DFT results

LAK with a full core hole on r2SCAN geometries run on amorphous Ga-Zn oxide (Ga:Zn = 2:1), O atom (neighbours Ga at 1.81 Å (which has 4 O), Zn at 1.93 Å (4 O), Ga at 1.93 Å (5 O); 3.43 Å from the defect) at an O vacancy (charge +2; the missing O was bonded to 2 Ga and 1 Zn; nearest metals Ga at 1.9 Å, Ga at 2.0 Å, Zn at 2.0 Å, Zn at 3.2 Å and Ga at 3.3 Å), 1 eV broadening, energy scale calibrated to ZnO's measured peak (remark: not checked against measurements; a learned potential made the glass; includes a lasting rearrangement of the glass) finished: O K-edge XANES peak height (absolute cross section, peak 1 of 3) = 1.06 Mb, O K-edge absorption cross section at the 2nd of 3 peaks = 0.86 Mb, O K-edge XAS peak height (absolute cross section, 3rd of 3 peaks) = 0.59 Mb
LAK with a full core hole on r2SCAN geometries run on amorphous In-Ga-Zn oxide (In:Ga:Zn = 5:1:6), O atom (of a hydroxyl; neighbours In at 2.23 Å (which has 6 O), In at 2.30 Å (6 O), In at 2.48 Å (6 O); H at 0.974 Å; 0.97 Å from the defect) at interstitial H (charge +1; as a hydroxyl; nearest metals In at 2.6 Å, Zn at 2.7 Å, In at 2.8 Å, In at 2.8 Å and Ga at 2.9 Å), 1 eV broadening, energy scale calibrated to ZnO's measured peak (remark: not checked against measurements; a learned potential made the glass) finished: O K-edge XANES peak height (absolute cross section, peak 1 of 2) = 1.42 Mb, O K-edge absorption cross section at the 2nd of 2 peaks = 1.02 Mb
LAK with a full core hole on r2SCAN geometries run on amorphous In-Ga-Zn oxide (In:Ga:Zn = 2:2:1), O atom (neighbours Ga at 1.80 Å (which has 4 O), Ga at 1.88 Å (4 O), In at 2.14 Å (5 O)), defect-free, quenched sample 6, 1 eV broadening, energy scale calibrated to ZnO's measured peak (remark: not checked against measurements; a learned potential made the glass) finished: O K-edge XANES peak height (absolute cross section, peak 1 of 3) = 0.95 Mb, O K-edge absorption cross section at the 2nd of 3 peaks = 1.17 Mb, O K-edge XAS peak height (absolute cross section, 3rd of 3 peaks) = 0.37 Mb
LAK with a full core hole on r2SCAN geometries run on amorphous In2O3, mean spectrum of 8 random O atoms, defect-free, melt-quenched sample 6, broadened by 1 eV, energy scale aligned to the experimental peak of ZnO (remark: not checked against measurements; a learned potential made the glass) finished: O K-edge XANES peak height (absolute cross section, peak 1 of 2) = 1.08 Mb, O K-edge absorption cross section at the 2nd of 2 peaks = 0.64 Mb
LAK with a full core hole on r2SCAN geometries run on amorphous ternary oxide containing indium and zinc in a mole ratio of 1 to 2, O atom (neighbours Zn at 1.96 Å (which has 4 O), Zn at 2.01 Å (4 O), Zn at 2.02 Å (4 O), In at 2.13 Å (5 O)), defect-free, melt-quenched sample 6, broadened by 1 eV, energy scale aligned to the experimental peak of ZnO (remark: not checked against measurements; a learned potential made the glass) finished: O K-edge XANES peak height (absolute cross section, peak 1 of 2) = 1.10 Mb, O K-edge absorption cross section at the 2nd of 2 peaks = 0.68 Mb
r2SCAN with a full core hole run on amorphous In-Ga-Zn-O (In:Ga:Zn = 3:1:2), O atom (of a hydroxyl; neighbours In at 2.21 Å (which has 5 O), In at 2.26 Å (6 O), In at 2.37 Å (6 O); H at 0.966 Å; 0.97 Å from the defect) at interstitial H (charge +1; as a hydroxyl; nearest metals Ga at 2.7 Å, In at 2.8 Å, In at 2.8 Å, In at 2.8 Å and Zn at 2.9 Å), 1 eV smearing, energy calibration from the experimental ZnO peak position (remark: not checked against measurements; a learned potential made the glass; includes a lasting rearrangement of the glass) finished: O K-edge XANES peak height (absolute cross section, peak 1 of 4) = 1.37 Mb, O K-edge absorption cross section at the 2nd of 4 peaks = 0.72 Mb, O K-edge XAS peak height (absolute cross section, 3rd of 4 peaks) = 0.57 Mb, σ_abs at the 4th of 4 O K-edge maxima = 0.42 Mb
r2SCAN with half a core hole run on amorphous In-Ga-Zn-O (In:Ga:Zn = 2:1:2), O atom (neighbours Zn at 1.93 Å (which has 4 O), In at 2.09 Å (5 O), In at 2.09 Å (5 O), In at 2.41 Å (6 O)), defect-free, melt-quenched sample 2, broadened by 1 eV, energy scale aligned to the experimental peak of ZnO (remark: not checked against measurements; a learned potential made the glass) finished: O K-edge XANES peak height (absolute cross section, peak 1 of 4) = 0.74 Mb, O K-edge absorption cross section at the 2nd of 4 peaks = 0.81 Mb, O K-edge XAS peak height (absolute cross section, 3rd of 4 peaks) = 0.98 Mb, σ_abs at the 4th of 4 O K-edge maxima = 0.55 Mb
LAK with a full core hole on r2SCAN geometries run on amorphous In-Ga-Zn-O (In:Ga:Zn = 3:2:1), O atom (neighbours In at 2.10 Å (which has 6 O), Ga at 2.13 Å (5 O), In at 2.17 Å (6 O), In at 2.18 Å (5 O)), defect-free, melt-quenched sample 3, broadened by 1 eV, energy scale aligned to the experimental peak of ZnO (remark: not checked against measurements; a learned potential made the glass) finished: O K-edge XANES peak height (absolute cross section, peak 1 of 3) = 1.10 Mb, O K-edge absorption cross section at the 2nd of 3 peaks = 0.86 Mb, O K-edge XAS peak height (absolute cross section, 3rd of 3 peaks) = 0.77 Mb
r2SCAN with a full core hole run on amorphous ternary oxide containing indium and zinc in a mole ratio of 2 to 1, O atom (of a hydroxyl; neighbours In at 2.21 Å (which has 5 O), In at 2.25 Å (6 O), In at 2.45 Å (6 O); H at 0.975 Å; 0.98 Å from the defect) at interstitial H (charge +1; as a hydroxyl; nearest metals In at 2.6 Å, In at 2.6 Å, In at 2.6 Å, In at 2.7 Å and Zn at 2.8 Å), 1 eV smearing, energy calibration from the experimental ZnO peak position (remark: not checked against measurements; a learned potential made the glass; includes a lasting rearrangement of the glass) finished: O K-edge XANES peak height (absolute cross section, peak 1 of 3) = 1.54 Mb, O K-edge absorption cross section at the 2nd of 3 peaks = 0.78 Mb, O K-edge XAS peak height (absolute cross section, 3rd of 3 peaks) = 0.46 Mb
r2SCAN with half a core hole run on amorphous In-Ga-Zn-O (In:Ga:Zn = 1:4:1), mean spectrum of 8 random O atoms, defect-free, melt-quenched sample 3, broadened by 1 eV, energy scale aligned to the experimental peak of ZnO (remark: not checked against measurements; a learned potential made the glass) finished: O K-edge XANES peak height (absolute cross section, peak 1 of 2) = 1.05 Mb, O K-edge absorption cross section at the 2nd of 2 peaks = 0.94 Mb
r2SCAN with half a core hole run on a-InGaZnO4 model prepared by cooling at 270 K/ps, O atom (neighbours Ga at 1.90 Å (which has 4 O), Zn at 1.97 Å (4 O), In at 2.24 Å (5 O), In at 2.28 Å (6 O)), defect-free, melt-quenched sample 8, broadened by 1 eV, energy scale aligned to the experimental peak of ZnO (remark: not checked against measurements; a learned potential made the glass) finished: O K-edge XANES peak height (absolute cross section, peak 1 of 3) = 1.34 Mb, O K-edge absorption cross section at the 2nd of 3 peaks = 0.99 Mb, O K-edge XAS peak height (absolute cross section, 3rd of 3 peaks) = 0.77 Mb
r2SCAN with half a core hole run on amorphous In-Ga-Zn oxide (In:Ga:Zn = 4:1:1), mean spectrum of 8 random O atoms, defect-free, quenched sample 6, 1 eV broadening, energy scale calibrated to ZnO's measured peak (remark: not checked against measurements; a learned potential made the glass) finished: O K-edge XANES peak height (absolute cross section, peak 1 of 3) = 0.93 Mb, O K-edge absorption cross section at the 2nd of 3 peaks = 0.93 Mb, O K-edge XAS peak height (absolute cross section, 3rd of 3 peaks) = 0.90 Mb
LAK with a full core hole on r2SCAN geometries run on amorphous In-Ga-Zn-O (In:Ga:Zn = 1:2:1), O atom (of a hydroxyl; neighbours Ga at 1.93 Å (which has 5 O), Ga at 1.93 Å (4 O); H at 0.970 Å; 0.97 Å from the defect) at interstitial H (charge +1; as a hydroxyl; nearest metals Ga at 2.5 Å, Ga at 2.5 Å, Zn at 2.9 Å, In at 3.0 Å and In at 4.0 Å), 1 eV smearing, energy calibration from the experimental ZnO peak position (remark: not checked against measurements; a learned potential made the glass; includes a lasting rearrangement of the glass) finished: O K-edge XANES peak height (absolute cross section, peak 1 of 2) = 1.34 Mb, O K-edge absorption cross section at the 2nd of 2 peaks = 1.33 Mb
r2SCAN with half a core hole run on amorphous In-Ga-Zn oxide (In:Ga:Zn = 1:3:6), O atom (of a hydroxyl; neighbours Ga at 1.86 Å (which has 4 O), Zn at 1.97 Å (4 O); H at 1.018 Å; 1.02 Å from the defect) at interstitial H (charge +1; as a hydroxyl; nearest metals Ga at 2.2 Å, Zn at 2.3 Å, Zn at 2.3 Å, Zn at 2.7 Å and Zn at 2.8 Å), 1 eV broadening, energy scale calibrated to ZnO's measured peak (remark: not checked against measurements; a learned potential made the glass; includes a lasting rearrangement of the glass) finished: O K-edge XANES peak height (absolute cross section, peak 1 of 4) = 1.28 Mb, O K-edge absorption cross section at the 2nd of 4 peaks = 1.18 Mb, O K-edge XAS peak height (absolute cross section, 3rd of 4 peaks) = 0.84 Mb, σ_abs at the 4th of 4 O K-edge maxima = 0.53 Mb
r2SCAN with half a core hole run on amorphous ternary oxide containing indium and gallium in a mole ratio of 1 to 1, O atom (neighbours Ga at 1.82 Å (which has 4 O), Ga at 2.01 Å (5 O), In at 2.16 Å (6 O), In at 2.20 Å (7 O)), defect-free, melt-quenched sample 8, broadened by 1 eV, energy scale aligned to the experimental peak of ZnO (remark: not checked against measurements; a learned potential made the glass) finished: O K-edge XANES peak height (absolute cross section, peak 1 of 3) = 1.39 Mb, O K-edge absorption cross section at the 2nd of 3 peaks = 0.89 Mb, O K-edge XAS peak height (absolute cross section, 3rd of 3 peaks) = 0.57 Mb
r2SCAN with half a core hole run on amorphous ternary oxide containing indium and zinc in a mole ratio of 5 to 1, O atom (neighbours In at 2.07 Å (which has 5 O), In at 2.10 Å (5 O), In at 2.12 Å (6 O), Zn at 2.19 Å (4 O)), defect-free, melt-quenched sample 4, broadened by 1 eV, energy scale aligned to the experimental peak of ZnO (remark: not checked against measurements; a learned potential made the glass) finished: O K-edge XANES peak height (absolute cross section, peak 1 of 3) = 1.01 Mb, O K-edge absorption cross section at the 2nd of 3 peaks = 0.69 Mb, O K-edge XAS peak height (absolute cross section, 3rd of 3 peaks) = 0.46 Mb
r2SCAN with a full core hole run on amorphous Ga-Zn oxide (Ga:Zn = 1:1), O atom (neighbours Zn at 1.89 Å (which has 4 O), Zn at 1.91 Å (4 O), Zn at 2.01 Å (4 O), Zn at 2.03 Å (4 O)), defect-free, quenched sample 3, 1 eV broadening, energy scale calibrated to ZnO's measured peak (remark: not checked against measurements; a learned potential made the glass) finished: O K-edge XANES peak height (absolute cross section, peak 1 of 2) = 0.76 Mb, O K-edge absorption cross section at the 2nd of 2 peaks = 1.12 Mb
r2SCAN with half a core hole run on amorphous ternary oxide containing gallium and zinc in a mole ratio of 5 to 1, O atom (neighbours Ga at 1.85 Å (which has 4 O), Ga at 1.93 Å (5 O), Ga at 1.98 Å (5 O)), defect-free, melt-quenched sample 1, broadened by 1 eV, energy scale aligned to the experimental peak of ZnO (remark: not checked against measurements; a learned potential made the glass) finished: O K-edge XANES peak height (absolute cross section, peak 1 of 3) = 1.07 Mb, O K-edge absorption cross section at the 2nd of 3 peaks = 1.15 Mb, O K-edge XAS peak height (absolute cross section, 3rd of 3 peaks) = 0.62 Mb
r2SCAN with a full core hole run on amorphous ternary oxide containing indium and zinc in a mole ratio of 1 to 1, O atom (neighbours In at 2.05 Å (which has 4 O), In at 2.06 Å (5 O), In at 2.15 Å (6 O); 3.3 Å from the defect) at an O vacancy (charge +2; the missing O was bonded to 4 In; nearest metals In at 2.3 Å, In at 2.5 Å, In at 2.7 Å, In at 2.8 Å and Zn at 3.1 Å), 1 eV smearing, energy calibration from the experimental ZnO peak position (remark: not checked against measurements; a learned potential made the glass; includes a lasting rearrangement of the glass) finished: O K-edge XANES peak height (absolute cross section, peak 1 of 4) = 0.89 Mb, O K-edge absorption cross section at the 2nd of 4 peaks = 0.67 Mb, O K-edge XAS peak height (absolute cross section, 3rd of 4 peaks) = 0.71 Mb, σ_abs at the 4th of 4 O K-edge maxima = 0.36 Mb
LAK with a full core hole on r2SCAN geometries run on amorphous ternary oxide containing indium and gallium in a mole ratio of 1 to 5, O atom (neighbours Ga at 1.86 Å (which has 5 O), Ga at 1.89 Å (5 O), Ga at 1.91 Å (4 O)), defect-free, melt-quenched sample 6, broadened by 1 eV, energy scale aligned to the experimental peak of ZnO (remark: not checked against measurements; a learned potential made the glass) finished: O K-edge XANES peak height (absolute cross section, peak 1 of 3) = 1.51 Mb, O K-edge absorption cross section at the 2nd of 3 peaks = 0.65 Mb, O K-edge XAS peak height (absolute cross section, 3rd of 3 peaks) = 0.43 Mb
LAK with a full core hole on r2SCAN geometries run on amorphous In-Ga oxide (In:Ga = 3:1), O atom (neighbours Ga at 1.90 Å (which has 4 O), Ga at 1.96 Å (6 O), In at 2.08 Å (5 O)), defect-free, quenched sample 7, 1 eV broadening, energy scale calibrated to ZnO's measured peak (remark: not checked against measurements; a learned potential made the glass) finished: O K-edge XANES peak height (absolute cross section, peak 1 of 2) = 0.77 Mb, O K-edge absorption cross section at the 2nd of 2 peaks = 1.25 Mb
LAK with a full core hole on r2SCAN geometries run on amorphous In-Zn oxide (In:Zn = 1:5), O atom (neighbours Zn at 1.96 Å (which has 4 O), Zn at 1.99 Å (4 O), In at 2.12 Å (5 O), Zn at 2.19 Å (5 O)), defect-free, quenched sample 1, rearranged to a lower form, 1 eV broadening, energy scale calibrated to ZnO's measured peak (remark: not checked against measurements; a learned potential made the glass) finished: O K-edge XANES peak height (absolute cross section, peak 1 of 3) = 0.98 Mb, O K-edge absorption cross section at the 2nd of 3 peaks = 0.84 Mb, O K-edge XAS peak height (absolute cross section, 3rd of 3 peaks) = 0.37 Mb
LAK with a full core hole on r2SCAN geometries run on amorphous In-Ga-Zn oxide (In:Ga:Zn = 1:1:2), O atom (of a hydroxyl; neighbours Zn at 2.10 Å (which has 4 O), In at 2.18 Å (6 O), In at 2.35 Å (5 O); H at 0.996 Å; 1.0 Å from the defect) at interstitial H (charge +1; as a hydroxyl; nearest metals Zn at 2.2 Å, Zn at 2.5 Å, In at 2.6 Å, In at 2.8 Å and In at 2.8 Å), 1 eV broadening, energy scale calibrated to ZnO's measured peak (remark: not checked against measurements; a learned potential made the glass) finished: O K-edge XANES peak height (absolute cross section, peak 1 of 3) = 1.04 Mb, O K-edge absorption cross section at the 2nd of 3 peaks = 1.24 Mb, O K-edge XAS peak height (absolute cross section, 3rd of 3 peaks) = 0.29 Mb
r2SCAN with a full core hole run on amorphous Ga2O3, O atom (neighbours Ga at 1.87 Å (which has 4 O), Ga at 1.93 Å (4 O), Ga at 1.94 Å (5 O)), defect-free, melt-quenched sample 6, broadened by 1 eV, energy scale aligned to the experimental peak of ZnO (remark: not checked against measurements; a learned potential made the glass) finished: O K-edge XANES peak height (absolute cross section, peak 1 of 2) = 1.39 Mb, O K-edge absorption cross section at the 2nd of 2 peaks = 1.08 Mb
r2SCAN with half a core hole run on amorphous In-Ga-Zn oxide (In:Ga:Zn = 10:1:1), O atom (neighbours In at 2.07 Å (which has 5 O), In at 2.19 Å (5 O), In at 2.19 Å (6 O)), defect-free, quenched sample 5, 1 eV broadening, energy scale calibrated to ZnO's measured peak (remark: not checked against measurements; a learned potential made the glass) finished: O K-edge XANES peak height (absolute cross section, peak 1 of 4) = 1.23 Mb, O K-edge absorption cross section at the 2nd of 4 peaks = 0.64 Mb, O K-edge XAS peak height (absolute cross section, 3rd of 4 peaks) = 1.06 Mb, σ_abs at the 4th of 4 O K-edge maxima = 0.42 Mb
r2SCAN with half a core hole run on amorphous In-Zn oxide (In:Zn = 1:3), O atom (of a hydroxyl; neighbours Zn at 2.02 Å (which has 4 O), Zn at 2.06 Å (4 O), In at 2.20 Å (5 O); H at 0.990 Å; 0.99 Å from the defect) at interstitial H (charge +1; as a hydroxyl; nearest metals Zn at 2.4 Å, Zn at 2.4 Å, Zn at 2.6 Å, Zn at 2.6 Å and In at 2.6 Å), 1 eV broadening, energy scale calibrated to ZnO's measured peak (remark: not checked against measurements; a learned potential made the glass) finished: X-ray absorption cross section at the single peak of the oxygen K edge = 1.74 Mb
r2SCAN with a full core hole run on amorphous In-Ga-Zn-O (In:Ga:Zn = 4:2:3), O atom (neighbours Ga at 1.97 Å (which has 5 O), Zn at 2.06 Å (5 O), In at 2.17 Å (6 O), In at 2.20 Å (5 O)), defect-free, melt-quenched sample 6, broadened by 1 eV, energy scale aligned to the experimental peak of ZnO (remark: not checked against measurements; a learned potential made the glass) finished: O K-edge XANES peak height (absolute cross section, peak 1 of 3) = 1.07 Mb, O K-edge absorption cross section at the 2nd of 3 peaks = 0.76 Mb, O K-edge XAS peak height (absolute cross section, 3rd of 3 peaks) = 0.78 Mb
r2SCAN with a full core hole run on amorphous ternary oxide containing indium and gallium in a mole ratio of 1 to 2, O atom (neighbours Ga at 1.84 Å (which has 4 O), Ga at 1.88 Å (4 O), Ga at 2.00 Å (6 O)), defect-free, melt-quenched sample 8, broadened by 1 eV, energy scale aligned to the experimental peak of ZnO (remark: not checked against measurements; a learned potential made the glass) finished: O K-edge XANES peak height (absolute cross section, peak 1 of 2) = 1.30 Mb, O K-edge absorption cross section at the 2nd of 2 peaks = 0.82 Mb
r2SCAN with half a core hole run on amorphous ternary oxide containing indium and gallium in a mole ratio of 2 to 1, O atom (neighbours Ga at 1.93 Å (which has 4 O), In at 2.10 Å (6 O), In at 2.17 Å (6 O), In at 2.34 Å (7 O)), defect-free, melt-quenched sample 4, broadened by 1 eV, energy scale aligned to the experimental peak of ZnO (remark: not checked against measurements; a learned potential made the glass) finished: O K-edge XANES peak height (absolute cross section, peak 1 of 2) = 1.27 Mb, O K-edge absorption cross section at the 2nd of 2 peaks = 1.31 Mb
r2SCAN with half a core hole run on amorphous ternary oxide containing gallium and zinc in a mole ratio of 1 to 5, O atom (neighbours Ga at 1.80 Å (which has 3 O), Ga at 1.86 Å (4 O), Zn at 1.99 Å (4 O); 2.76 Å from the defect) at an O vacancy (charge +2; the missing O was bonded to 2 Ga and 1 Zn; nearest metals Ga at 2.1 Å, Zn at 2.6 Å, Zn at 3.0 Å, Ga at 3.3 Å and Zn at 3.4 Å), 1 eV smearing, energy calibration from the experimental ZnO peak position (remark: not checked against measurements; a learned potential made the glass) finished: O K-edge XANES peak height (absolute cross section, peak 1 of 2) = 0.58 Mb, O K-edge absorption cross section at the 2nd of 2 peaks = 1.22 Mb
r2SCAN with half a core hole run on amorphous In-Ga-Zn-O (In:Ga:Zn = 2:1:3), O atom (neighbours In at 2.14 Å (which has 5 O), In at 2.24 Å (6 O), In at 2.26 Å (5 O), In at 2.30 Å (6 O)), defect-free, melt-quenched sample 4, broadened by 1 eV, energy scale aligned to the experimental peak of ZnO (remark: not checked against measurements; a learned potential made the glass) finished: O K-edge XANES peak height (absolute cross section, peak 1 of 3) = 1.41 Mb, O K-edge absorption cross section at the 2nd of 3 peaks = 0.89 Mb, O K-edge XAS peak height (absolute cross section, 3rd of 3 peaks) = 0.46 Mb